monoclinic ZrO2, point defect Mn(i) | r2SCAN | Q_Bader(Mn), q = +4 1.86 e | Q_Bader(Mn), q = +3 1.66 e | Q_Bader(Mn), q = +2 1.32 e | Q_Bader(Mn), q = -1 0.57 e | Q_Bader(Mn), q = -2 0.35 e